Calculated properties

[PBEsol on r2SCAN geometries] monoclinic HfO2 (-111) surface, originally unterminated, in which S replaces O at 5.3 per square nanometre, recoil ejection of HfS from the surface, outward-normal kick to the whole HfS group incl. shared ligands, 3 Hf-O, 2 Hf-S and 1 S-Hf bonds to the surface, Hf 1.44 Å below the highest atom, 1.31 nm² cell, 0 K (remark: not checked against measurements): ΔE for removal of neutral HfS to infinity (all atoms frozen) = 14.64 eV
[PBEsol on r2SCAN geometries] slab of Si(100)-(2×1) with each dimer atom capped by one H and 1.7 caps per nm² subsequently exchanged for I, recoil ejection of SiI from the surface, SiI with 3 Si-Si bonds to the surface given a translational kick straight out along the normal, its Si starting 2.28 Å under the highest atom, in a 1.18 nm² cell at 0 K (remark: the same calculation in r2SCAN missed its lab check on differences between elements' cohesive energies): ΔE for removal of neutral SiI to infinity (all atoms frozen) = 6.44 eV
[r²SCAN] clean W(110) surface after addition of 7.1 F/nm², recoil ejection of WF2 from the surface, kick along the outward normal to the group WF2 as a whole with ligands that it shared with its neighbours, which has 10 W-W and 3 F-W bonds to the surface and whose W lies 1.55 Å below the highest atom, 0.85 nm² cell at 0 K (remark: this method missed its lab check on differences between elements' cohesive energies): ΔE for removal of neutral WF2 to infinity (all atoms frozen) = 12.58 eV
[RPBE on r2SCAN geometries] clean Al(100) surface after addition of 3.1 O/nm², recoil ejection of O from the surface, topmost O, bonded to 3 Al atoms of the slab, initial velocity along the outward normal, 1.27 nm² supercell, T = 0 K (remark: the same calculation in r2SCAN missed its lab check on differences between elements' cohesive energies): single-point removal energy of neutral O with no geometry optimization = 7.33 eV
[r²SCAN] initially clean TiN(100) in which N is replaced by 2 O, 1.4 per square nanometre, recoil ejection of TiO from the surface, outward-normal kick to the whole TiO group incl. shared ligands, 4 Ti-N and 4 O-Ti bonds to the surface, Ti 2.24 Å below the highest atom, 0.71 nm² cell, 0 K (remark: not checked against measurements): ΔE for removal of neutral TiO to infinity (all atoms frozen) = 13.16 eV
[PBEsol on r2SCAN geometries] single free-standing layer of hexagonal BN, recoil ejection of B from the surface, kicked atom B, the highest in the slab, with 3 B-N bonds to the surface, launched at 25° to the outward surface normal, azimuth random among open directions, cell area 4.06 nm², 0 K (remark: not checked against measurements): single-point removal energy of neutral B with no geometry optimization = 17.41 eV
[r2SCAN+rVV10 on r2SCAN geometries] bare bixbyite In2O3(111), recoil ejection of O from the surface, kicked atom O, the highest in the slab, with 3 O-In bonds to the surface, launched at 25° to the outward surface normal, azimuth random among open directions, cell area 1.78 nm², 0 K (remark: not checked against measurements; not converged with the k-mesh): single-point removal energy of neutral O with no geometry optimization = 6.03 eV
[r2SCAN+rVV10 on r2SCAN geometries] m-ZrO2(001) (bare, reconstructed), recoil ejection of O from the surface, O atom 1.62 Å below the topmost atom, with 3 O-Zr bonds to the surface, recoil along the outward surface normal, 1.07 nm² cell, 0 K (remark: not checked against measurements): single-point removal energy of neutral O with no geometry optimization = 9.68 eV
[PBEsol on r2SCAN geometries] a-InGaZnO4 with OH (reconstructed), OH → Cl at 3.4 nm⁻², recoil ejection of InCl from the surface, outward momentum normal to the surface imparted to the entire InCl moiety, attached via 4 In–O bonds with its In lying 1.89 Å beneath the topmost atom, 1.16 nm² simulation cell, 0 K (remark: not checked against measurements; a learned potential made the glass): ΔE for removal of neutral InCl to infinity (all atoms frozen) = 7.69 eV
[r²SCAN] clean GaP(110), recoil ejection of P from the surface, P atom 2.13 Å below the topmost atom, with 4 P-Ga bonds to the surface, recoil along the outward surface normal, 1.25 nm² cell, 0 K (remark: not checked against measurements): single-point removal energy of neutral P with no geometry optimization = 7.21 eV
[PBEsol on r2SCAN geometries] Si0.5Ge0.5(100) (2×1), H-capped on every dimer atom, with 4.9 nm⁻² of the H exchanged for Cl, recoil ejection of GeCl from the surface, kick along the outward normal to the group GeCl as a whole, which has 2 Ge-Si and 1 Ge-Ge bonds to the surface and whose Ge lies 2.10 Å below the highest atom, 1.22 nm² cell at 0 K (remark: not checked against measurements): ΔE for removal of neutral GeCl to infinity (all atoms frozen) = 5.18 eV
[HSE06 on r2SCAN geometries] rearranged form of bare β-Ga2O3(010), then modified (O replaced by 2 Cl: 0.7 per nm²), recoil ejection of Cl from the surface, kick along the outward normal to the Cl atom, which has 2 Cl-Ga bonds to the surface and is outermost, 1.37 nm² cell at 0 K (remark: not checked against measurements): single-point removal energy of neutral Cl with no geometry optimization = 4.65 eV
[HSE06 on r2SCAN geometries] originally bare, Si–O–Si-bridged α-quartz SiO2(0001) to which HF has been added at 0.7 per nm², recoil ejection of SiF from the surface, outward momentum normal to the surface imparted to the entire SiF moiety, attached via 3 Si–O bonds with its Si lying 1.52 Å beneath the topmost atom, 1.44 nm² simulation cell, 0 K (remark: not checked against measurements): ΔE for removal of neutral SiF to infinity (all atoms frozen) = 15.88 eV
[r2SCAN+rVV10 on r2SCAN geometries] rearranged form of amorphous Al2O3 with OH, recoil ejection of H2O from the surface, kick along the outward normal to the group H2O as a whole, which has 1 O-Al bond to the surface and whose O lies 1.98 Å below the highest atom, 1.11 nm² cell at 0 K (remark: not checked against measurements; a learned potential made the glass): ΔE for removal of neutral H2O to infinity (all atoms frozen) = 2.01 eV
[PBEsol on r2SCAN geometries] clean Cu(111) surface after addition of 9.1 O/nm², recoil ejection of O from the surface, topmost O, bonded to 3 Cu atoms of the slab, initial velocity along the outward normal, 0.66 nm² supercell, T = 0 K (remark: the same calculation in r2SCAN missed its lab check on differences between elements' cohesive energies): single-point removal energy of neutral O with no geometry optimization = 6.87 eV
[r²SCAN] clean Mo(110) surface after addition of 1.2 Br/nm², recoil ejection of Br from the surface, topmost Br, bonded to 3 Mo atoms of the slab, initial velocity along the outward normal, 0.84 nm² supercell, T = 0 K (remark: this method missed its lab check on differences between elements' cohesive energies): single-point removal energy of neutral Br with no geometry optimization = 4.12 eV
[r2SCAN+rVV10 on r2SCAN geometries] bare wurtzite ZnO(10-10), recoil ejection of Zn from the surface, kick along the outward normal to the Zn atom, which has 3 Zn-O bonds to the surface and lies 0.34 Å below the highest atom, 1.34 nm² cell at 0 K (remark: not checked against measurements): single-point removal energy of neutral Zn with no geometry optimization = 6.67 eV
[r2SCAN+rVV10 on r2SCAN geometries] Cl-modified GaAs(110) (1.5 Cl nm⁻² added to the bare surface), recoil ejection of AsCl from the surface, outward momentum normal to the surface imparted to the entire AsCl moiety, attached via 3 As–Ga bonds with its As lying 1.99 Å beneath the topmost atom, 1.35 nm² simulation cell, 0 K (remark: not checked against measurements): ΔE for removal of neutral AsCl to infinity (all atoms frozen) = 4.92 eV
[r²SCAN] clean Ge(100)-p(2×2) buckled-dimer surface after addition of 9.4 Cl atoms per nm², recoil ejection of GeCl3 from the surface, outward momentum normal to the surface imparted to the entire GeCl3 moiety, attached via 1 Ge–Ge bond with its Ge lying 1.39 Å beneath the topmost atom, 1.28 nm² simulation cell, 0 K (remark: this method missed its lab check on differences between elements' cohesive energies): ΔE for removal of neutral GeCl3 to infinity (all atoms frozen) = 2.15 eV
[r2SCAN+rVV10 on r2SCAN geometries] AlN(10-10), with one NH2 on each top Al and one H on each top N, recoil ejection of NH from the surface, kick along the outward normal to the group NH as a whole, which has 3 N-Al bonds to the surface and whose N lies 2.61 Å below the highest atom, 0.93 nm² cell at 0 K (remark: not checked against measurements): ΔE for removal of neutral NH to infinity (all atoms frozen) = 8.02 eV
[r²SCAN] initially bare cubic TaN(100), then modified (added F: 2.6 per nm²), recoil ejection of F from the surface, kick along the outward normal to the F atom, which has 1 F-Ta bond to the surface and is outermost, 0.77 nm² cell at 0 K (remark: not checked against measurements): single-point removal energy of neutral F with no geometry optimization = 6.15 eV